{"formula": "ZB gallium arsenide", "case": "Sn_Ga-Va_Ga associate, charge -1, spin 1/2, about C1 symmetry, nucleus: As with 3 Ga at 2.42 to 2.45 Å, 3.65 Å from the atom with the most spin", "xc": "PBEsol on HSE06 geometries", "remark": "probably depends on the cell's size; sensitive to the k-mesh", "arsenic-75 quadrupolar coupling constant C_Q [MHz]": -42.0, "N↑ − N↓ in the atom's Voronoi cell [electrons]": 0.055}